{"compound": "reaction Ru(CH3C(CH)CHC(CH2)CH3)(dmpd)* → Ru(dmpd)* + CH3C(CH)CHC(CH2)CH3* on Ru(0001)", "system": "dmpd: 2,4-dimethylpentadienyl", "method": "optB88-vdW//rev-vdW-DF2", "remark": "the same calculation in rev-vdW-DF2 missed its lab check", "activation energy from the adsorbed reactant [eV]": 0.45}